Simulation summary

orthorhombic Al4PtPd11 in Amm2, orthorhombic by r²SCAN (remark: doubtful: it includes the strain energy of another functional's geometry) => ΔE_mix vs. P4/mbm Pt3Al and P4/mbm Pd3Al -4.270 meV atom⁻¹
orthorhombic Al4Pt9Pd3 in Amm2, orthorhombic by r²SCAN (remark: doubtful: it includes the strain energy of another functional's geometry) => ΔE_mix vs. P4/mbm Pt3Al and P4/mbm Pd3Al -6.821 meV atom⁻¹